{"compound": "MgCN2(11-20) surface", "space_group": "R-3m", "system": "6.5 Å slab", "method": "MGGAC", "EA [eV]": 1.33}
{"compound": "Co-Pd compound CoPd7", "space_group": "Fm-3m", "system": "neutral H_i, 32-atom simulation cell, Pd-rich chemical potentials", "method": "BEEF-vdW", "remark": "doubtful: it includes the strain energy of another functional's geometry", "E_f [eV]": 0.35}
{"compound": "Mg3Se2Te", "space_group": "Cc", "method": "HISS", "theoretical widest gap in the density of states around E_F [eV]": 3.615, "theoretical gap between the highest occupied and lowest unoccupied levels [eV]": 3.615}
{"compound": "V5Cr4Zn", "space_group": "P4/mmm", "system": "(110) surface, 6.2 Å film", "method": "HSE", "remark": "doubtful: it includes the strain energy of another functional's geometry", "E_surf [J m⁻²]": 3.06}
{"compound": "gamma-Y2Si2O7", "method": "GW (G0W0@r2SCAN)", "theoretical widest gap in the density of states around E_F [eV]": 7.189, "theoretical gap between the highest occupied and lowest unoccupied levels [eV]": 7.189}
{"compound": "molybdenum carbide (Mo2C)", "system": "thin (11-20)-oriented layer, thickness: approx. 10 Å", "method": "r²SCAN", "D(E) averaged from about 0.2 eV below to about 0.2 eV above E_F [states/eV per atom]": 0.772}
{"compound": "W3MoS4Te4", "space_group": "Cm", "system": "sheet, 2 layers", "method": "HSE", "theoretical E_g [eV]": 1.70}
{"compound": "ordered Cd0.8Zn0.2S0.2Se0.8", "space_group": "R3m", "system": "neutral S_Se (site 1 of 4), 30-atom supercell", "method": "r²SCAN", "average outward displacement of the defect's nearest neighbors [Å]": -0.085, "largest displacement magnitude among host-lattice atoms [Å]": 0.108}
{"compound": "cesium chromium selenide (CsCrSe2)", "space_group": "R-3m", "system": "Cl_Se, 1 out of 14", "method": "r2SCAN+rVV10", "theoretical widest gap in the density of states around E_F [eV]": 0.991, "theoretical gap between the highest occupied and lowest unoccupied levels [eV]": 0.098}
{"compound": "BaAuGe", "space_group": "P63/mmc", "system": "In substituting for Au, 1 in 8", "method": "GGA-PBEsol", "remark": "doubtful", "ΔE_sub [eV]": 0.14}
{"compound": "ordered SrMg0.5Zn0.5Bi2(100) surface", "space_group": "I-4m2", "system": "11.4 Å slab", "method": "r2SCAN+SOC", "remark": "doubtful: it includes the strain energy of another functional's geometry", "E_surf [J m⁻²]": 0.56}
{"compound": "Ag-Al compound Ag5Al3", "system": "thin (100)-oriented layer, ~9 Å thick ({103} of the parent tetragonal lattice), outermost Ag replaced by Au", "method": "HSE12", "D(E) averaged from about 0.2 eV below to about 0.2 eV above E_F [states/eV per atom]": 0.232}
{"compound": "ordered In0.5Ga0.5F3(11-20) surface", "space_group": "R-3", "system": "7.8 Å slab", "method": "r2SCAN+D3(BJ)-ATM", "theoretical smallest direct gap [eV]": 4.319}
{"compound": "Sc-Zr-Ni compound Sc4ZrNi5", "space_group": "P4/mmm", "method": "r2SCAN+rVV10", "theoretical E_g [eV]": 0.00}
{"compound": "yttrium copper phosphide (YCuP)", "space_group": "I4_1md", "system": "Ca_Y, 1 out of 10", "method": "r²SCAN", "a-axis length [Å]": 3.929, "c-axis length [Å]": 13.68, "mean dopant–neighbour distance over the 12 closest atoms [Å]": 3.028, "per-atom volume change ΔV/V_0 [%]": 0.414}
{"compound": "Sc-Au-Ag compound Sc6Au5Ag", "space_group": "Cmmm", "method": "GGA-PBEsol", "formation energy from the elements [eV/atom]": -0.75}